compound  space group  theory  calculated band gap of a free layer [eV]
Ge1 Te4 Zr1  Cmc2₁  r2SCAN+D4  0.98